Calculated properties

1. NiSi (nickel monosilicide) in #62, substrate-free layer, 0.77 nm thick, parallel to the (100) plane, 12-atomic-layer slab, Si-terminated on both sides, unrelaxed spacing of 0.87 Å to the subsurface Ni layer, ordered Cl adlayer of 5.4 atoms/nm² on the top surface: PBEsol on rescaled r²SCAN geometries (remark: not checked against measurements) [E(slab + n Cl) − E(slab) − (n/2) E(Cl2)]/n without ZPE -2.22 eV
2. Ta (tantalum) in #229, substrate-free layer, 1.17 nm thick, parallel to the (110) plane, 5 layers of atoms, upper face decorated with ordered chlorine adatoms at an areal density of 6.5 nm⁻²: PBEsol on rescaled r²SCAN geometries (remark: not checked against measurements) [E(slab + n Cl) − E(slab) − (n/2) E(Cl2)]/n without ZPE -3.23 eV
3. Mo in Im-3m, free-standing 0.73 nm thick (111) film, 8 atomic layers, with 5.8 Cl atoms/nm² adsorbed in an ordered layer on the top face: r2SCAN meta-GGA (remark: not checked against measurements) [E(slab + n Cl) − E(slab) − (n/2) E(Cl2)]/n without ZPE -3.34 eV
4. Cu (copper) in #225, substrate-free layer, 0.62 nm thick, parallel to the (111) plane, 3 layers of atoms, upper face decorated with ordered chlorine adatoms at an areal density of 9 nm⁻²: PBEsol on rescaled r²SCAN geometries (remark: not checked against measurements; the adsorbed atoms are so close that they probably repel and overlap) [E(slab + n Cl) − E(slab) − (n/2) E(Cl2)]/n without ZPE -0.96 eV
5. Al (aluminum) in #225, substrate-free layer, 1.15 nm thick, parallel to the (111) plane, 5 layers of atoms, upper face decorated with ordered chlorine adatoms at an areal density of 7.3 nm⁻²: PBEsol on rescaled r²SCAN geometries (remark: not checked against measurements; the adsorbed atoms are so close that they probably repel and overlap) [E(slab + n Cl) − E(slab) − (n/2) E(Cl2)]/n without ZPE -1.61 eV
6. CoSi2 (cobalt disilicide) in #225, substrate-free layer, 0.61 nm thick, parallel to the (111) plane, 6-atomic-layer slab, Si-terminated on both sides, unrelaxed spacing of 0.77 Å to the subsurface Co layer, ordered Cl adlayer of 8.2 atoms/nm² on the top surface: PBEsol on rescaled r²SCAN geometries (remark: not checked against measurements) [E(slab + n Cl) − E(slab) − (n/2) E(Cl2)]/n without ZPE -1.84 eV
7. MoSi2 (molybdenum disilicide) in #139, substrate-free layer, 1.17 nm thick, parallel to the (001) plane, 9-atomic-layer slab, Si-terminated on both sides, unrelaxed spacing of 1.29 Å to the subsurface Mo layer, ordered Cl adlayer of 9.7 atoms/nm² on the top surface: r2SCAN meta-GGA (remark: not checked against measurements; the adsorbed atoms are so close that they probably repel and overlap) [E(slab + n Cl) − E(slab) − (n/2) E(Cl2)]/n without ZPE -2.18 eV
8. NbAs in I41md, free-standing 0.59 nm thick (001) film, 4 atomic layers, unlike faces with the top one Nb-terminated, with 8.3 Cl atoms/nm² adsorbed in an ordered layer on the top face: RPBE on rescaled r²SCAN geometries (remark: not checked against measurements) [E(slab + n Cl) − E(slab) − (n/2) E(Cl2)]/n without ZPE -2.87 eV